Calculated properties

At the r2SCAN level, an In atom (bonded to 5 O; 3.38 Å from the defect) at an O vacancy (charge 0; the missing O was bonded to 3 In; nearest metals In at 1.9 Å, In at 2.0 Å, In at 2.3 Å, In at 2.5 Å and In at 3.4 Å) in amorphous form of In₂O₃ (remark: not checked against measurements; a learned potential made the glass; it may ionize in a larger cell; includes a lasting rearrangement of the glass; with the core hole its sign may differ) shows an initial-state In 1s binding energy relative to the average for indium in the defect-free film of 0.38 eV and an initial-state ΔBE(In 1s) vs. the same atom without the defect of 0.26 eV. According to r2SCAN, an In atom (bonded to 5 O; to 6 O without the defect; 2.85 Å from the defect) at an O vacancy holding two H (charge 0; as two H on metals; the missing O was bonded to 3 In and 1 Zn; nearest metals Zn at 1.9 Å, In at 2.1 Å, In at 2.2 Å, In at 2.8 Å and In at 3.0 Å) in amorphous oxide of In and Zn in the atomic ratio 1:1 (remark: not checked against measurements; a learned potential made the glass; with the core hole its sign may differ) has an initial-state In 1s binding energy relative to the average for indium in the defect-free film of 0.29 eV and an initial-state ΔBE(In 1s) vs. the same atom without the defect of 0.16 eV.